Compound; System; Theory; Remark; Distance between the attacked Si and the leaving C [Å]; Distance between the attacked Si and the O of the molecule [Å]; Interatomic distance between the reacting molecule's O and the migrating H [Å]; Distance of the transferred hydrogen atom from the leaving carbon atom [Å]
hydrogenated amorphous SiCN with 39 atomic percent hydrogen (simulated as Si36N22C28H54); reaction Si-C + CH3OH → Si-OCH3 + H-C of one molecule with one Si-C bond, molecule alongside one representative 1.89 Å linkage but not yet reacted, for attack on Si (linked to 3 N, 1 C) with C leaving (linked to 2 H, 2 Si, at 107°/110°/115° to the bond); r2SCAN+rVV10; the glass is a bond-switching model; 1.89; 5.51; 0.98; 6.02